Computed values

* BaHf₂O₆Pb (Amm2, no. 38): LDA electron effective mass 0.97 m_e
* BrCl₂Cs₃ (Immm, no. 71), -2.4% uniaxial strain along [100]: GGA-PBE volume 45.8 Å³/atom
* Cd₃Se₂Te (Cmc2₁, no. 36), -2% biaxial strain in the (010) plane: SevenNet-l3i5+D3(BJ) (machine-learned potential) energy relative to the unstrained cell 5.294 meV/atom, mean in-plane stress, positive in tension -1.393 GPa
* S₅TaV (Pm, no. 6), at 12 GPa: r²SCAN density of states within about 0.2 eV of the Fermi level 0.536 states/eV per atom
* In2O3 (Pbca), -1.5% biaxial strain in the (001) plane: GGA-PBE longest distance from O to its first shell of neighbours 2.346 Å, strain normal to the (001) plane 1.648 %
* C₃Ge₂Si₃Sn₂ (R3m, no. 160): rev-vdW-DF2 volume 16.7 Å³/atom
* Ru4RhCo3 (Pmm2), +1% biaxial strain in the (001) plane: GGA-PBEsol volume 12.4 Å³/atom
* S₅SeSn₂Ti (P3m1, no. 156), +2.25% uniaxial strain along [0001]: GLLB-SC theoretical smallest direct gap 0.751 eV
* CuZr (Cm), +2% biaxial strain in the (010) plane, other dimensions held: GGA-PBEsol density of states within about 0.2 eV of the Fermi level 1.046 states/eV per atom, energy relative to the unstrained cell 10.77 meV/atom, mean in-plane stress, positive in tension 5.052 GPa
* La₂O₆RuSc (I4/m, no. 87): GGA-PBEsol volume 12.4 Å³/atom
* PdTaNbSe6 (Cm), +1.5% biaxial strain in the (001) plane, other dimensions held: LDA density of states within about 0.2 eV of the Fermi level 0.166 states/eV per atom
* HfS₆Sr, two-dimensional structure: GGA-PBEsol formation energy -0.95 eV/atom